aqueous Ge(OH)$_3$-OGe(OH)$_3$ + HF reaction (Ge–O cleavage, GeO$_2$ cluster model), 2 additional explicit water molecules, 1 M etchant, associative mechanism by PBE0-D3(BJ)/SMD//B3LYP-D4 (remark: this method missed its lab check) → activation free energy at 25 °C (largest rise from the reactants or any earlier minimum) 40.3 kJ mol⁻¹, log₁₀(k$_{TST}$/s⁻¹) per bond (25 °C, [etchant] = 1 M) 5.7
c-In$_2$O$_3$, Tc at the In position, charge +3, spin 1/2, on the In site with 6 O at a mean 2.19 Å, about C2 symmetry, nucleus: In with 6 O at 2.10 to 2.34 Å, 3.4 Å from the atom with the most spin, mean of 2 alike by r²SCAN on HSE06 geometries (remark: the isotropic part lacks core polarization) → isotropic hyperfine coupling constant a$_{iso}$ for ¹¹⁵In 128 MHz, b(¹¹⁵In) (A∥ = a + 2b) 5.83 MHz
rhombohedral perovskite LaAlO$_3$, pair made of N at the O position and N at the O position, charge +2, C1 symmetry, local vibrational mode: the only one, mainly a stretch of N-N by PBEsol at r²SCAN's lattice (remark: its lab check passed, but had no case like this) → ν$_{harm}$ 1392 1/cm
amorphous indium zinc oxide with an atomic In:Zn ratio of 5:1, O atom (bonded to 2 In and 1 Zn at 1.93 to 2.14 Å), defect-free, melt-quenched sample 3 by r²SCAN with semicore states (remark: such values missed their lab check; a learned potential made the glass) → ¹⁷O quadrupole coupling C_Q (eQV_zz/h) 4.54 MHz
Al$_3$Sc in No. 221, Be at the Sc position by r2SCAN meta-GGA → Bader charge on Be 0.41 e, Be magnetic moment 0 Bohr magnetons, Ω$_{rel}$ -5.8 Å3, shortest Be-Al interatomic distance 2.76 Å
Si$_{0.5}$Ge$_{0.5}$(100) with the buckled-dimer p(2×2) reconstruction, originally bare, with an adsorbed HF density of 6.5 nm⁻², removal of one surface atom as GeF4(g), A = 1.23 nm² per surface cell by HSE06//r²SCAN+rVV10 (remark: not checked against measurements; a rebuilt layer, which a real surface needn't reach; an upper bound; one random arrangement of the alloy) → removal energy at the easiest site found, with any ligands taken from the surface 6.58 eV
diamond(111), with one H on each top C atom, after adsorbing 6.8 HF per nm², reaction HF(g) → HF(surface, split or whole), A = 0.88 nm² per surface cell by HSE06//r²SCAN+rVV10 (remark: r2SCAN+rVV10 missed its lab check on metals; a rebuilt layer, which a real surface needn't reach) → coverage-averaged reaction energy, 0 → this coverage 0.20 eV, average reaction energy from 4.6 per nm² to this coverage -0.37 eV
bilayer of GaSe-type GaInS2 (S-Ga-In-S from the bottom) on GaSe-type GaInS2 (S-In-Ga-S from the bottom) in AbbA AccA stacking, anion positions in capital letters, lowest atomic plane first by HSE06-D3(BJ) on r²SCAN+rVV10 geometries (remark: not checked against measurements; sensitive to the layer spacing, which this method didn't relax) → energy relative to AbbA BaaB stacking 101.95 meV per unit cell
NbP in No. 109, unsupported 1.09-nm-thick nanosheet with (112) faces, made, 10 atomic layers thick, inequivalent surfaces, Nb-terminated top covered by an ordered chlorine overlayer at 3.4 atoms nm⁻² by PBEsol + non-self-consistent spin-orbit coupling on rescaled r²SCAN geometries (remark: functionals differ widely on its moments) → Fermi-level DOS normalized per conductor atom 0.491 states/(eV atom)
clean monoclinic HfO$_2$(001) surface, F atom (bonded to Hf of the surface) of reacted MoF6 (split into F4Mo (on Hf and O) and 2 × F (on Hf)), coverage = 0.95/nm2 by r²SCAN ΔSCF on r²SCAN+rVV10 geometries (remark: not checked against measurements; the surface is metastable, as it has a lower form; other products may be lower) → F 1s XPS chemical shift referenced to the F atom bonded to Mo in the free MoF$_6$ molecule -3.42 eV, initial-state contribution to the F 1s core-level shift relative to F bonded to Mo in gas-phase MoF$_6$ -2.58 eV, core-hole screening part of the F 1s CLS relative to F bonded to Mo in an isolated MoF$_6$ molecule -0.84 eV
reaction Ni(iPr-amd)2(g) + AlH3(N(CH3)3)(g) → NiAl(s) + 2 CH3CH(CH3)NC(CH3)NC(CH3)CH3(g) + N(CH3)3(g) + 5/2 H2(g), iPr-amd: N,N'-diisopropylacetamidinate by optB88-vdW//rev-vdW-DF2 (remark: this method missed its lab check, putting depositions too far uphill) → E$_{elec}$(products) − E$_{elec}$(reactants) -0.21 eV, reaction free energy at 200 °C with each gas at 1 bar -3.12 eV, reaction free energy at 300 °C with each gas at 1 bar -3.65 eV, reaction free energy at 400 °C with each gas at 1 bar -4.17 eV
amorphous indium zinc oxide with an atomic In:Zn ratio of 1:3, O atom (bonded to 4 Zn; 3.47 Å from the defect) at interstitial H (charge -1; as H on metal; nearest metals Zn at 1.6 Å, Zn at 1.7 Å, Zn at 2.8 Å, Zn at 3.1 Å and Zn at 3.2 Å) by HSE06 on r²SCAN geometries (remark: such values missed their lab check; a learned potential made the glass; usually not the lowest form at this charge; includes a lasting rearrangement of the glass) → ¹⁷O quadrupole coupling C_Q (eQV_zz/h) -2.35 MHz